Calculations on the (0001) surface of HoCuSi (space group P63/mmc) (ending in half a plane of Ho over CuSi) with r²SCAN yield an azimuthally averaged tensile surface stress of 0.2 N/m.
With r2SCAN+rVV10, we obtain for the (11-2) surface of BaCuTaS4 (space group P2_1/m) (CuS termination above BaS) an azimuthally averaged tensile surface stress of 0.8 N/m.
Calculations on a CaCo<sub>2</sub>F<sub>6</sub>(11-20) slab (space group P-31m, trigonal) (2 F termination above F) with r2SCAN+U yield an azimuthally averaged tensile surface stress of 0.6 N/m.
Calculations on an YRh<sub>3</sub>Si<sub>2</sub>(101) slab (space group Imma, orthorhombic) (a half-occupied layer of Rh termination above 2 Si) with r²SCAN yield an azimuthally averaged tensile surface stress of 1.7 N/m.
Calculations on the (100) surface of Nb5Mn3 (space group P4/mmm) (ending in half a plane of Nb2Mn2 over Nb3Mn) with r²SCAN yield an azimuthally averaged tensile surface stress of 2.6 N/m.
With r²SCAN, we obtain for an YNiAl<sub>4</sub>Ge<sub>2</sub>(10-14) slab (space group R-3m, rhombohedral) (Al termination above Al and Ge) an azimuthally averaged tensile surface stress of 0.9 N/m.
With r²SCAN, we obtain for a Dy<sub>5</sub>S<sub>7</sub>(010) slab (space group C2/m, monoclinic) (Dy<sub>5</sub>S<sub>7</sub> termination above Dy<sub>5</sub>S<sub>7</sub>) an azimuthally averaged tensile surface stress of 0.7 N/m.
With r²SCAN, we obtain for an alpha-Ga<sub>2</sub>O<sub>3</sub>(0001) slab (Ga termination above 3 O) an azimuthally averaged tensile surface stress of -2.7 N/m.
With r²SCAN, we obtain for a Sc<sub>3</sub>Au<sub>2</sub>Ga<sub>4</sub>(001) slab (space group C2/m, monoclinic) (Ga termination above Sc) an azimuthally averaged tensile surface stress of 2.0 N/m.
Calculations on a Sr<sub>5</sub>Al<sub>9</sub>(01-12) slab (space group R-3m, rhombohedral) (Al termination above Sr) with r²SCAN yield an azimuthally averaged tensile surface stress of 1.0 N/m.
Calculations on a TiCrAs<sub>2</sub>(0001) slab (space group P-3m1, trigonal) (a half-occupied layer of Cr termination above As) with r²SCAN yield an azimuthally averaged tensile surface stress of -0.2 N/m.
Calculations on an Y<sub>2</sub>Sc<sub>3</sub>Rh<sub>2</sub>(100) slab (space group C2/m, monoclinic) (a half-occupied layer of Sc termination above Sc and YRh) with r²SCAN yield an azimuthally averaged tensile surface stress of 0.9 N/m.